| Compound | Symmetry | System | Functional | Remark | Result |
|---|---|---|---|---|---|
| CuAl8 | No. 139 | - | EAM (force field) | - | compression modulus 106 GPa |
| Ti3GeO8 | No. 115 | neutral O interstitial (O_i), calculated in a cell of 48 atoms | DD-RSH-CAM | - | computed width of the largest electronic gap close to E_F 5.096 eV; computed ε(lowest unoccupied) − ε(highest occupied) 5.096 eV |
| HgPbO3 | No. 148 | (11-20) slab, 5.8 Å slab | r2SCAN meta-GGA | - | electron affinity (EA) 6.04 eV |
| CuAuO2 | No. 194 | (10-10) slab, 12.9 Å slab | DFT (PBEsol) | doubtful | WF 5.85 eV |
| Cu3Au-type PtCu3 | - | Ca at the Pt position (CaPt), site fraction 1/8 | BEEF-vdW | - | D(E) averaged from about 0.4 eV below to about 0.4 eV above E_F 0.345 states/eV per atom |
| CaHf5Al2N2 | No. 2 | large pair separation | HSE06 hybrid DFT | - | D(E) averaged from about 0.4 eV below to about 0.4 eV above E_F 0.389 states/eV per atom |
| Cu2CdSiS4 | No. 31 | Sn at the S position (SnS) (site 2 of 3), site fraction 1/16 | DFT (PBEsol) | - | computed ε(lowest unoccupied) − ε(highest occupied) 0.201 eV |
| La2Cu6P3 | No. 189 | (10-10) slab, 12.4 Å slab | r2SCAN+SOC | doubtful | D(E) averaged from about 0.2 eV below to about 0.2 eV above E_F 0.353 states/eV per atom |